Computed values

- La2YPt2AgIn3 (Amm2): r²SCAN states at the Fermi level per eV per atom of its element (La 5d) 0.60, states at the Fermi level per eV per atom of its element (La 4f) 0.075, states at the Fermi level per eV per atom of its element (Y 4d) 0.53, states at the Fermi level per eV per atom of its element (Pt 5d) 0.15, states at the Fermi level per eV per atom of its element (Ag 4d) 0.045, states at the Fermi level per eV per atom of its element (In 5s) 0.030
- hexagonal Hf4AuC2Sb (P-6m2, no. 187): r²SCAN electrons per atom (filled shells, Sb 5s) 1.5, band centre from the Fermi level (filled shells, Sb 5s) -10.32 eV, electrons per atom (filled shells, Sb 5p) 3.4, band centre from the Fermi level (filled shells, Sb 5p) -4.02 eV
- NaTl3VCl6 (R-3m): r2SCAN+U+rVV10 field gradient Vzz (Na) -0.45 ×10²¹ V/m², field gradient's asymmetry (Na) 0.00, quadrupole coupling size (Na) 1.12 MHz, highest NQR line (Na) 0.562 MHz, field gradient Vzz (Tl) -12.0 ×10²¹ V/m², field gradient's asymmetry (Tl) 0.42
- orthorhombic HfGa2Al8 (Immm, no. 71): r²SCAN field gradient Vzz (Hf) 7.10 ×10²¹ V/m², field gradient's asymmetry (Hf) 0.63, quadrupole coupling size (Hf) 579 MHz, highest NQR line (Hf) 119 MHz, field gradient Vzz (Ga) -7.82 ×10²¹ V/m², field gradient's asymmetry (Ga) 0.21
- tetragonal Mg2IrGe2 (P4/mbm, no. 127): r²SCAN mean Bader basin volume (Mg) 6.0 Å³, mean Bader basin volume (Ir) 27.5 Å³, mean Bader basin volume (Ge) 22.9 Å³
- rhombohedral La4Ir2Ag (R-3m, no. 166), 193Ir Mössbauer effect: r2SCAN+rVV10 isomer shift against Ir metal (Ir) 3.77 mm/s
- hexagonal Ti6CuAl (P-6m2, no. 187): r²SCAN mean Bader charge (Ti) 0.52 e, mean Bader charge (Cu) -1.67 e, mean Bader charge (Al) -1.45 e
- tetragonal Y5PtAg4 (P4/mmm, no. 123): r²SCAN unscreened plasma energy of free electrons 4.92 eV, least unscreened plasma energy over polarisations 4.61 eV, lowest plasmon 11.53 eV, plasmonic quality −ε1/ε2 at 633 nm 0.66, sunlight absorbed by an opaque piece 38 %, daylight through a 10 nm film 53 %
- delafossite CoPdO2 (R-3m): r2SCAN+U states at the Fermi level per eV per atom of its element (Co 3d) 0.023, states at the Fermi level per eV per atom of its element (Pd 4d) 0.31, states at the Fermi level per eV per atom of its element (O 2p) 0.030
- tetragonal CuAt (I4/m, no. 87): HSE06 calculated least direct gap 1.21 eV, calculated band gap with spin-orbit coupling 0.73 eV, calculated least direct gap with spin-orbit coupling 0.73 eV
- orthorhombic Ta6Mo5Mn (Immm, no. 71): r²SCAN electrons per atom (filled shells, Ta 5d) 3.9, band centre from the Fermi level (filled shells, Ta 5d) -2.19 eV, electrons per atom (filled shells, Mo 4d) 5.4, band centre from the Fermi level (filled shells, Mo 4d) -2.09 eV, electrons per atom (filled shells, Mn 3d) 5.6, band centre from the Fermi level (filled shells, Mn 3d) -2.49 eV
- Na2Ni(AsO4)(CO3) (P21/m): r2SCAN+U net magnetic moment 0.08 μB/atom